Simulation summary

r2SCAN predicts that an O atom (bonded to 2 Ga and 1 Zn; 2.72 Å from the defect) at an O vacancy holding one H (charge +1; as H on metal; the missing O was bonded to 3 Ga; nearest metals Ga at 1.7 Å, Ga at 2.1 Å, Ga at 3.0 Å, Ga at 3.0 Å and Zn at 3.1 Å) in gallium zinc oxide (amorphous, 2 Ga per 1 Zn) (remark: such values missed their lab check; a learned potential made the glass) has a NQCC C_Q for ¹⁷O of 4.41 MHz and an EFG asymmetry parameter η of 0.83.
r2SCAN + defect scattering theory gives a pair made of a vacant cobalt site and the tantalum interstitial in CoSi2 (Fm-3m) (in a hole beside the vacant site) (remark: not checked against measurements; probably only metastable against splitting into two defects) a residual resistivity per atomic percent in the dilute limit of 18.7 μΩ cm per at.%.
HSE06 on r2SCAN geometries predicts that a Zn atom (bonded to 4 O; 2.77 Å from the defect) at interstitial H (charge +1; as a hydroxyl; nearest metals Ga at 2.4 Å, Zn at 2.5 Å, Zn at 2.6 Å, Zn at 2.8 Å and Ga at 2.9 Å) in amorphous Ga-Zn oxide (Ga:Zn = 1:2) (remark: such values missed their lab check; a learned potential made the glass; includes a lasting rearrangement of the glass) has an electric quadrupole interaction constant C_Q(⁶⁷Zn) of 28.3 MHz.
r2SCAN+rVV10//rev-vdW-DF2 gives Hf(NH2)Cp2 adsorbed on Hf/N-terminated HfN(100) (remark: the same calculation in rev-vdW-DF2 missed its lab check) a formation energy relative to Hf(s), CH4(g), NH3(g) and H2(g) of 8.09 eV.
HSE06 on r2SCAN+rVV10 geometries predicts that polar orthorhombic (Pca21) Hf0.5Zr0.5O2 with Al on 3.12% of the cation sites, Sc on 3.12% of the cation sites and compensating vacancies on 1.56% of the O sites (stress-free, one quasi-random Hf15Zr15AlScO63 cell, uniform polarization reversal with the polar and spacer layers swapping roles) (remark: not checked against measurements; may be too low, as this method's own top may lie elsewhere; another path to the same state is lower) has a ferroelectric switching barrier of 44.0 meV per formula unit.
harmonic transition-state theory on optB88-vdW//rev-vdW-DF2 gives the (CH3)2NNH2* → N(CH3)2* + NH2* step on chd-precovered Ru(0001) (1.9 chd nm⁻²) (1.59 nm² cell, chd: 1,3-cyclohexadiene) (remark: the same calculation in rev-vdW-DF2 missed its lab check on clean surfaces' barriers; any barrier to entering the layer is left out; may be too fast, as any rise to the separated fragments isn't counted) a log10 of the reactive sticking probability at 300 °C, assuming no blocking by the layer of 0.0.
PBEsol on HSE06 geometries gives a pair made of calcium on the aluminum site and carbon on the nitrogen site in wurtzite AlN (charge -1, spin 1/2, about C3v symmetry, nucleus: Ca with 3 N at 2.19 to 2.20 Å and 1 C at 2.25 Å, part of the defect, 2.25 Å from the atom with the most spin) a ⁴³Ca quadrupolar coupling constant CQ of -4.01 MHz and a Voronoi spin population of the atom of 0.085 electrons.
PBE0-D3(BJ)//ωB97X-D3(BJ) predicts that the gas-phase dissociation CoCp(CO)(py) → CoCp(CO) + pyridine (py: pyridine) (remark: not checked against measurements; the double hybrid and the other functionals disagree; a ground state's spin is unsure) has a BDE(0 K) of 0.62 eV.
r2SCAN predicts that tin on the nitrogen site in TaN (P-62m) (rich limits from the elemental reference phases or the onset of spontaneous vacancy formation, neglecting secondary compound phases) (remark: not checked against measurements; may not be converged with the cell's size) has a heat of solution of bulk tin at the Ta-rich limit of 9.06 eV and a heat of solution of bulk tin at the N-rich limit of 11.76 eV.
r2SCAN ΔSCF on r2SCAN+rVV10 geometries gives a C atom (bonded to 2 H, N and C; one of 4 alike) of intact adsorbed Hf(NEtMe)4 on Mo(110)-(2×1) with 0.5 ML of O in threefold hollow sites (adsorbate coverage of 0.55 per nm²) (remark: its lab check passed, but had no case like this; at best metastable, as a reacted form is lower) a C 1s core-level binding energy (CLBE, Fermi-level reference, aligned to one measured peak) of 284.84 eV.
r2SCAN on HSE06 geometries gives a pair made of a vacant zinc site and lithium on the zinc site in B4 ZnO (charge -1, spin 1, about C1 symmetry, nucleus: Zn with 4 O at 1.94 to 2.00 Å, 5.33 Å from the atom with the most spin) a quadrupole coupling constant of ⁶⁷Zn of 13.2 MHz and a Voronoi spin population of the atom of 0.009 electrons.
HSE06 predicts that the rhodium interstitial in wurtzite GaN (charge 0, spin 1/2, about C1 symmetry, nucleus: Ga with 3 N at 1.87 to 2.23 Å and 1 Rh at 2.21 Å, 2.21 Å from the atom with the most spin) (remark: the isotropic part lacks core polarization) has an A_iso(⁶⁹Ga) of 59.6 MHz and an axial hyperfine coupling constant b of ⁶⁹Ga (with A∥ = a + 2b) of 4.54 MHz.